First-principles data

Co2Pt (space group P-3m1), +1% biaxial strain in the (0001) plane by PBEsol+SOC -> magnetization M 1.22 μ_B/atom
PtCo2Fe5 (space group R3m) by DFT (PBEsol) -> magnetization M 2.14 μ_B/atom
Fe2TeS6 (space group P4_2/mnm), pressurized to 20 GPa by DFT-LDA -> magnetization M 0.22 μ_B/atom
Co3ZrHf2 (space group P4/mmm) by HSEsol (remark: doubtful) -> magnetization M 0.48 μ_B/atom
IrMnO4 (space group Pmc2_1) by rVV10 -> magnetization M 0.36 μ_B/atom
CoAuNa2O4 (space group Pm), pressurized to 4 GPa by LMBJ -> magnetization M 0.00 μ_B/atom
Al4Ni2CuMn (space group P4/mmm) by AM05 -> magnetization M 0.30 μ_B/atom
Co4IrZr (space group F-43m), [001] axis strained uniaxially by +0.5% by HISS -> magnetization M 1.49 μ_B/atom
TaTiO4 (space group Pnc2) by HSE06 hybrid DFT -> magnetization M 0.17 μ_B/atom
VF4 (space group P21/c), spins alternating (001) planes by vdW-DF-cx -> magnetization M 0.00 μ_B/atom
VBaNaF6 (space group P312), +1% equibiaxial strain in (0001) by DFT-LDA -> magnetization M 0.22 μ_B/atom
Al3PtTi2 (space group P6_3/mmc), +3% equibiaxial strain in (0001) by WC (remark: doubtful) -> magnetization M 0.16 μ_B/atom
NiPt6Co4Fe (space group Pmm2) by vdW-DF -> magnetization M 1.08 μ_B/atom
Ni12CoFe3 (space group P4/mmm) by vdW-DF-cx -> magnetization M 1.11 μ_B/atom
Eu2AgAuAs2 (space group P-6m2), +3% uniaxial strain along [1-100] by N12 -> magnetization M 2.33 μ_B/atom
NiCoFe2Mn (space group Fmm2), [010] axis strained uniaxially by +2% by HSE06 hybrid DFT -> magnetization M 2.37 μ_B/atom
Co4TaGe5 (space group P4/mmm) by optB86b-vdW -> magnetization M 0.22 μ_B/atom
Ag3Pt4Ni (space group P3m1) by r2SCAN meta-GGA (remark: doubtful) -> magnetization M 0.22 μ_B/atom
KRuO3 (space group P21/c), -0.5% biaxial strain in the (001) plane by r2SCAN+D3(BJ)-ATM -> magnetization M 0.20 μ_B/atom
CoAl2Nb (space group I4/mmm), alternating spin-up and spin-down (001) planes by DFT (PBEsol) -> magnetization M 0.00 μ_B/atom
CoYKCl6 (space group P312) by DFT-LDA -> magnetization M 0.33 μ_B/atom
Mn6FeCo5 (space group Immm) by DFT (PBEsol) -> magnetization M 1.91 μ_B/atom
ZnSc2GdN (space group P4/mmm) by HSE06 hybrid DFT -> magnetization M 1.46 μ_B/atom
Zr4Co5Ag3Sn4 (space group P-43m) by PBEsol+SOC (remark: doubtful) -> magnetization M 0.18 μ_B/atom